Calculated properties

## AgNiRhCl6 (space group P-31m), on the lattice of KNiRhCl6
M05-2X results
calculated band gap: 5.49 eV

## AlPtRuTi (space group I-4m2)
HSE06 hybrid DFT results
DOS within ~0.2 eV of E_F: 0.200 states/eV per atom
⟨v_F⟩: 8.207 10⁵ m/s

## ScGeNO2 (space group I2_12_12_1)
MACE-MPA-0 (machine-learned potential) results
remark: without LO-TO splitting
top zone-centre optical mode: 787 1/cm

## Ir4MnMo3 (space group Cmmm), in the V3MnIr4 lattice
r2SCAN meta-GGA results
⟨d_NN⟩: 2.629 angstrom
average distance from the Mo site to its 12 nearest neighbors: 2.696 angstrom

## LiGeBiSe3 (space group P3m1)
HSE06 hybrid DFT results
calculated band gap: 1.35 eV

## Pd6CrY (space group P4/mmm)
DFT-LDA results
remark: not the ground state
bulk modulus K: 181 GPa

## InSb3S2Te4 (space group Pm), -1% biaxial strain parallel to (001)
HSE06+D3 results
calculated band gap: 0.58 eV

## C14H10N4O4 (space group P-1), pressurized to 1 GPa
rVV10 results
calculated band gap: 2.43 eV

## Sr10N4SeS3 (space group P1), -3% biaxial strain in the (010) plane
HSE06 hybrid DFT results
effective mass of electrons: 0.31 mₑ

## Pb2TiBaO6 (space group P4mm)
revTPSS results
effective mass of electrons: 0.23 mₑ

## iron monoboride (space group Cmcm), +0.5% axial strain in the [010] direction
GGA-PBEsol results
orbital magnetic moment of the most magnetic element: 0.028 μB
energy relative to the unstrained structure: 0.229 meV/atom
axial stress under uniaxial loading (tensile positive): 1.773 GPa

## Zr4PbCdC2 (space group P-6m2)
PET-MAD-S 1.6 (machine-learned potential) results
lowest ω_opt(Γ) (< 0 if imaginary): 47.22 1/cm

## Ga2In3BSb6 (space group P3m1)
r2SCAN meta-GGA results
density: 5.600 g/cm^3
⟨d_NN⟩: 2.626 angstrom
cell parameter a: 4.395 angstrom
c: 21.72 angstrom
first-shell ⟨d⟩ at the Sb site: 2.694 angstrom

## Y4GaScN6 (space group C2/m)
mBEEF results
harmonic mean of the directional hole effective masses: 0.458 mₑ

## PtSn2HfTe8 (space group P2/m)
SCAN results
DOS within ~0.4 eV of E_F: 0.373 states/eV per atom

## SnRh2Cr (space group I4/mmm)
GGA-PBEsol results
DOS within ~0.4 eV of E_F: 0.570 states/eV per atom
largest single-site spin moment (m_max): 2.661 μB
magnetocrystalline anisotropy K per atom (K > 0 for an easy axis): -0.220 meV/atom
magnetocrystalline anisotropy energy density (positive for an easy axis): -2.397 MJ/m³
orbital magnetic moment of the most magnetic element: -0.002 μB

## Eu2GeN2O2 (space group P-3m1)
SevenNet-0 (machine-learned potential) results
bulk modulus K: 85 GPa

## PtSeO4 (space group Cmcm)
CHGNet 0.3.0 (machine-learned potential) results
remark: doubtful: the cell is unstable against strain in DFT
bulk modulus K: 93 GPa

## NiCo3Ta2Si4 (space group P-4m2), in the Hf2Co3NiSi4 lattice
HSE06 hybrid DFT results
net magnetic moment μ: 0.37 μB per atom

## AgIn8 (space group I4/mmm), at 6 GPa
r2SCAN meta-GGA results
cell parameter a: 9.608 angstrom
c: 4.400 angstrom
density: 8.392 g/cm^3
⟨d_NN⟩: 3.108 angstrom
minimum first-shell distance around In: 3.087 angstrom
distance from indium to the furthest atom in its first coordination sphere: 3.311 angstrom

## Sn2InPd4Sb (space group Pmm2)
HSE06 hybrid DFT results
volume per atom: 18.9 Å3/atom

## Co6FeMn (space group Cmmm)
MEAM (force field) results
volume per atom: 11.3 Å3/atom

## carbon dioxide (space group P4_2/mnm), pressurized to 2 GPa
MVS results
strong optical absorption onset E_onset at 10 μm⁻¹: 9.030 eV
589 nm reflectivity: 4.505 %
real refractive index (589 nm): 1.539
589 nm extinction coefficient: 0.000
real refractive index (193 nm): 1.716
193 nm extinction coefficient: 0.000
experiment: CO2 (solid, Pa-3) at ambient pressure: refractive index 1.41 (at 589 nm)

## CdPbAs2 (space group Ama2)
MACE-MPA-0 (machine-learned potential) results
G_H: 12.11 GPa
Hill Young's modulus E_H: 33.30 GPa
ν (Hill average): 0.376
longitudinal wave velocity of the polycrystalline aggregate: 3.105 km/s
transverse wave speed c_T in a polycrystalline solid: 1.387 km/s
Debye temperature from elastic constants: 148.3 K

## Ba2MgSeO6 (space group Fm-3m), +2.4% biaxial strain in the (001) plane
revTPSS results
median photon energy hν for optical transitions: 8.846 eV
energy relative to the unstrained structure: 8.262 meV/atom
mean in-plane normal stress in the tension-positive convention: 4.325 GPa

## Sn2MoNb5 (space group P-4m2), (001) biaxial strain, ε_∥ = -3%, ε_⊥ = 0
SOGGA11 results
calculated band gap: 0.00 eV

## CoNi4Pt5 (space group P4/mmm), applied [110]–[001] shear of +5.4%
EAM (force field) results
energy relative to the unstrained structure: 10.29 meV/atom
shear stress τ: 4.838 GPa

## Ir2NbTiY (space group I-4m2)
HSE06 hybrid DFT results
lowest ω_opt(Γ) (< 0 if imaginary): 106.0 1/cm

## Ru3Mo2 (space group P3m1)
PET-OMAD-S (machine-learned potential) results
bulk modulus K: 287 GPa

## C4H12CuN2O4 (space group P2_1/c), pressurized to 1 GPa
PBEsol+U+SOC results
calculated band gap: 2.02 eV

## Y5LaSb6 (space group C2/m), applied [100]–[010] shear of +1.5%
r2SCAN meta-GGA results
DOS within ~0.4 eV of E_F: 0.123 states/eV per atom
energy relative to the unstrained structure: 0.828 meV/atom
shear stress τ: 0.576 GPa

## Pd5Ni5V2 (space group Pmmm)
PET-OMat-S (machine-learned potential) results
lowest ω_opt(Γ) (< 0 if imaginary): 76.75 1/cm